First-principles data

At the AM05 level, Li3NbS2Se2 in Cmm2, No. 35 (+1.6% isotropic strain within the (100) plane) shows a calculated smallest direct gap of 2.800 eV.
At the MACE-MPA-0+D3(BJ) (machine-learned potential) level, ZrPtS4 in P2/c, No. 13 shows a volume of 20.5 Å³/atom.
According to DFT-r2SCAN, Heusler TaCo2Al (+0.5% isotropic strain within the (001) plane) has a volume of 13.0 Å³/atom.
At the DFT-r2SCAN level, MgHg2Zn2Te5 in R3m, No. 160 (R3m ordering, 29% unlike pairs) shows a density of 6.132 g/cm³, a mean distance to the nearest neighbour of 2.725 Å, a lattice constant a of 4.502 Å and a lattice constant c of 110.5 Å.
At the DFT-PBEsol level, CaTiS3 in Pm-3m, No. 221 shows a Poisson's ratio (Hill average) of 0.340, a longitudinal speed of sound in a polycrystal of 6.415 km/s, a transverse speed of sound in a polycrystal of 3.161 km/s and an elastic Debye temperature of 386.1 K.
According to DFT-r2SCAN, Au5Cu3 in P4/mmm, No. 123 has a bulk modulus of 154 GPa.
At the DFT-PBEsol level, Ca2Cu3PdGe2P2 in C2, No. 5 (+2.4% isotropic strain within the (001) plane) shows a density of states within about 0.2 eV of the Fermi level of 0.258 states/eV per atom, an energy relative to the unstrained cell of 8.740 meV/atom and a mean in-plane stress, positive in tension of 3.632 GPa.
According to AM05, Ba2Pd4AuBi3 in P-4m2, No. 115 has a volume of 24.7 Å³/atom.